the reaction CH3CH2I* → CH2CH2I* + H* on Ru(0001) precovered with 1.9 (Cp) per nm², 1.59 nm² cell by harmonic transition-state theory on optB88-vdW//rev-vdW-DF2 (remark: the same calculation in rev-vdW-DF2 missed its lab check on clean surfaces' barriers; any barrier to entering the layer is left out; the saddle is mainly another motion than the bond's breaking; may be too fast, as any rise to the separated fragments isn't counted; a reactant or product has no intact minimum; further bonds break past the saddle) => log10(sr) at 300 °C, with sr the reactive sticking coefficient without blocking by the layer 0.0
the aqueous cleavage of the Si-Ge bond of SiH(GeH3)(SiH3)-GeH3 (a cluster model of SiGe) by OH⁻, 3 further explicit waters, etchant at 1 mol/L, associative path by ωB97M-V/SMD//B3LYP-D4 (remark: this method missed its lab check; no saddle was found, so a constrained structure stands in for it) => ΔE(TS2, Si–Ge cleavage) relative to separated reactants -41.2 kJ/mol
RhSi (rhodium silicide) (space group Pnma), I hopping between interstitial positions, at rest I takes a site of Si and pushes that atom out, in the fastest direction, along [010], under 1 bar each of HI and H2, as if the solution stayed dilute and no compound formed by PBEsol + harmonic transition-state theory on rescaled r2SCAN geometries and vibrations (remark: not checked against measurements; the lowest interstitial has a host atom off its site, which may take a high barrier to reach; the small cell strains the interstitial, raising its energy; the small cell strains the saddle, raising its energy; one saddle of the network is mostly a move of host atoms, with an assumed prefactor; a lower path may have been missed) => base-10 logarithm of the permeability in atoms per meter per second at 100 °C -99.7, base-10 logarithm of the permeability in atoms per meter per second at 400 °C -47.8, base-10 logarithm of the permeability in atoms per meter per second at 800 °C -23.6
baddeleyite-type HfO2, In-Sn pair (InHf–SnHf), charge 0, spin 1/2, about C1 symmetry, nucleus: Hf with 7 O at 2.03 to 2.21 Å, 2.14 Å from the atom with the most spin by PBEsol on HSE06 geometries (remark: a lower, rearranged state exists; the isotropic part lacks core polarization) => Hf-177 isotropic HFCC -12.8 MHz, ¹⁷⁷Hf dipolar HFC A_dip (A∥ = A_iso + 2A_dip) -0.39 MHz
interfacial Cu at coincident Ir(111)/Ti(0001), one solute atom per 1.02 nm², matched at 16:13 surface cells, rotated by 13.9°, Ti strained by 2.7% and 2.7% by r2SCAN (remark: not checked against measurements; an idealized interface, with no sites tried inside the Ti; the interface's composition is only metastable; a lower structure may exist; the conductor would break within itself first) => surface segregation energy of the solute at the Ti fracture surface relative to a substitutional site in bulk Ir (negative = favorable) -0.03 eV
non-crystalline SiO2 on the (-201) plane of beta-phase Ga2O3, Si atom (bonded to 4 O at 1.57 to 1.79 Å; 3.3 Å from the defect's centre; 3.6 Å into the amorphous SiO2 from the interface) at an O vacancy (charge +2; 1.3 Å into the amorphous SiO2 from the interface) in a stack by HSE06 ΔSCF (remark: atoms' shifts narrowly missed their lab check; one small model of the interface; includes a wider rearrangement of the stack; atoms move off their sites; the frozen core made Si's shifts 12% too large in test molecules) => silicon 2p binding energy minus its average over the interior of the amorphous SiO2 lacking the defect 1.38 eV
hydroxylated α-Al2O3(0001) surface bearing 15.3 bridging OH per nm², reaction O-H* + (O)2WF4* → (O)3WF3* + HF (later ligand exchange; following O-H* + WF6 → O-WF5* + HF and then O-H* + O-WF5* → (O)2WF4* + HF; the grafted W is bonded to two O and one OH of the surface), 1.37 nm² cell by rev-vdW-DF2//r2SCAN+rVV10 (remark: r2SCAN+rVV10 missed its lab check on barriers) => Ea 0.63 eV, activation barrier for the reverse reaction, starting from the adsorbed products 0.26 eV, overall barrier for reaction and desorption, taken as the largest uphill energy difference from any earlier to any later state 0.85 eV
reaction Ir(MeCp)(cod)* → Ir(cyclo[CCH2CH2CHCHCH2CH2CH])(MeCp)* + H* on Ir(100), cod: 1,5-cyclooctadiene by r2SCAN+rVV10//rev-vdW-DF2 (remark: the same calculation in rev-vdW-DF2 missed its lab check) => transition-state energy relative to the adsorbed reactant 0.58 eV, saddle-point energy with respect to the gaseous reactant -1.52 eV
clean (110) facet of RuO2, ordered monolayer of the sulfonic acid C12H26O3S (R-SO3H → RSO3* + H*, R = dodecyl, H* on a surface anion) by optB88-vdW on rev-vdW-DF2 geometries (remark: this kind of calculation missed its lab check; r2SCAN+rVV10's magnetism here may be an artefact; at one density or more, not every molecule is bonded to the surface; at one density or more, protons moved, so the layer isn't quite the equation's product; at one density or more, without spin, though the layer may be magnetic) => energetically most favorable coverage on a per-molecule basis (out of 2.55, 3.4 and 5.1) 2.55 molecules/nm²
beta-Si3N4, P-vacancy pair (PSi–VN), on the N site with 3 Si neighbours at a mean 1.74 Å, net spin 1 μB at charge -1 and 0 μB at charge -2 by HISS (remark: one charge is never the lowest (negative U); the carrier changes its orbital on the way; such barriers missed their lab check, and real ones can be far lower) => classical e⁻ capture barrier (CCD curve crossing, q_initial = -1) 0.05 eV, Marcus barrier height for electron trapping at the defect with charge -1 0.02 eV
TaN (tantalum nitride) (space group P-6m2), Y diffusing by the vacancy mechanism, on Ta's site, paired with a vacancy of Ta by r2SCAN (remark: this method missed its lab check) => Ea for diffusion at constant cv 2.96 eV
amorphous mixed oxide of indium, gallium and zinc in the atomic proportions 2:1:3, Zn atom (bonded to 4 O; 2.24 Å from the defect) at an O vacancy (charge +2; the missing O was bonded to 1 Ga and 3 Zn; nearest metals Zn at 2.2 Å, Ga at 2.2 Å, Zn at 2.2 Å, Zn at 2.6 Å and Ga at 3.2 Å) by r2SCAN (remark: not checked against measurements; a learned potential made the glass; includes a lasting rearrangement of the glass; without the cell's charged background, about 0.2 eV higher per unit of positive charge; with the core hole its sign may differ) => Zn 1s XPS binding energy shift (initial-state approximation) referenced to the mean of all Zn sites in the defect-free film 0.43 eV, Zn 1s BE shift (initial state only, same atom, defective minus pristine) 0.50 eV